Q: What does r²SCAN+rVV10 give for CF3COOH adsorbed on bare W(110) surface (1.13 nm² supercell)?
A: The shortest distance from the molecule's C to the surface's W is 2.20 Å, the shortest distance from the molecule's O to the surface's W is 2.13 Å, the elongation of the molecule's most stretched C-O bond on adsorption is 20 % and the net Bader charge of the adsorbed molecule is -1.18 e.